DFT results

- Ba1 Cu1 Pd1 Sb2 in P4/nmm, no. 129: HSE06 (remark: doubtful: it includes the strain energy of another functional's geometry) formation energy per atom -0.79 eV per atom
- Al3 Mn2 Si2 in Cm, no. 8: r²SCAN mean atomic volume 13.1 Å^3/atom
- Al1 As2 In4 P3 in Cm, no. 8: r²SCAN lattice constant a 7.218 Å, unit cell dimension b 20.87 Å, c-axis lattice parameter 4.160 Å
- Na1 Rb1 S1 in P4/nmm, no. 129: OFR2 calculated widest gap in the density of states around EF 2.645 eV, calculated energy separation between the highest filled and lowest empty states 2.645 eV
- Au1 Nb2 Ru2 in P4/mbm, no. 127: PBEsol average DOS within approximately ±0.4 eV of the Fermi level 0.665 states/eV per atom
- La5 O12 Pb2 in C2/m, no. 12: r²SCAN θD from elastic constants 331.7 K
- Pd3 Se2 in R32, no. 155: PBEsol bulk modulus K 108 GPa
- Ru1 Si1 Zn2 in P6_3/mmc, no. 194, (10-10) surface plane, 6.9 Å thick layer: BEEF-vdW (remark: doubtful: it includes the strain energy of another functional's geometry) γ_surf 1.70 J m⁻²
- awaruite (Ni3Fe), Ir incorporated on the Ni sublattice, 1 of 24 replaced: HSE06 average DOS within approximately ±0.4 eV of the Fermi level 0.232 states/eV per atom, spin polarization around the Fermi energy -10.95 %, largest single-site spin moment (m_max) 3.517 μB
- Nb2 S5 Se3 W2 in Cm, no. 8, neutral Se vacancy defect (site 3 of 3), relative to the pure elements, supercell of 24 atoms: MS-PBEl (remark: doubtful: it includes the strain energy of another functional's geometry) defect formation enthalpy ΔHf 3.07 eV
- NbMnRu2 in P4/mmm, neutral Nb-on-Mn antisite, 32-atom cell: r2SCAN+rVV10 average DOS within approximately ±0.4 eV of the Fermi level 0.493 states/eV per atom, spin polarization around the Fermi energy 48.42 %, total spin magnetic moment of the cell 29.37 μB, largest single-site spin moment (m_max) 3.882 μB
- C6 Nb4 Ta1 Ti1 in P1, no. 1, neutral Nb vacancy defect (site 4 of 4), supercell of 36 atoms: r²SCAN mean outward NN displacement Δr around the defect 0.043 Å, maximum host-atom displacement Δr_max 0.132 Å
- Cu3 Sn1, thin film exposing the (111) face, thickness of about 9 Å, with substitution of the outermost Sn by Al: HSE06 calculated bandgap 0.00 eV
- lithium stannate in Cmc2_1, no. 36: PBEsol calculated bandgap 2.08 eV
- Al1 Cu1 Rh1 Sc1 in F-43m, no. 216, Ni incorporated on the Rh sublattice, 1 of 8 replaced: r²SCAN average DOS within approximately ±0.4 eV of the Fermi level 0.513 states/eV per atom
- Ag1 Al3 Ni2 in P3m1, no. 156: PET-OMat-S (machine-learned potential) single-crystal elastic constant C44 39.00 GPa, Voigt-Reuss-Hill Poisson ratio ν_VRH 0.350, polycrystalline longitudinal sound velocity 5.261 km s⁻¹, transverse acoustic velocity vT in polycrystalline form 2.526 km s⁻¹, θD from elastic constants 349.7 K
- TiAl3 in I4/mmm, In substituting for Al (site 3 of 5), 8.33% In: HSE06 average DOS within approximately ±0.4 eV of the Fermi level 0.292 states/eV per atom
- Cu4 Pd5 V1 in P4/mmm, no. 123, (110) surface plane, 8.5 Å thick layer: HSE06 (remark: doubtful) E_vac − EF 4.70 eV
- Hf1 In2, thin film exposing the (010) face, thickness of about 14 Å, with substitution of the outermost In by Al: HSE06 E_vac − EF 3.98 eV
- Pb3SnSe4 in P4/mmm, (110) surface, 15.1 Å film: HSE06 calculated lowest direct bandgap 0.723 eV
- H1 Lu1 O1 S1 in P2_1/m, no. 11: PBEsol formation energy per atom -2.08 eV per atom
- Mn1 Ti1 V2 in Immm, no. 71, (100) surface plane, 5.8 Å thick layer: BEEF-vdW E_vac − EF 3.78 eV
- Hg2 S2 Te3 Zn3 in Imm2, no. 44, (010) surface plane, 8.5 Å thick layer: AM05 (remark: doubtful: it includes the strain energy of another functional's geometry) γ_surf 0.23 J m⁻²
- Cd2 Hg1 Te3 in Cmc2_1, no. 36, (100) surface plane, 13.8 Å thick layer: r²SCAN γ_surf 0.23 J m⁻²